B$_2$CrO$_6$Y in R$\bar{3}$, no. 148
functional: PBEsol with ACBN0's U's
mean U of the most electronegative anion's p shell by ACBN0: 8.2 eV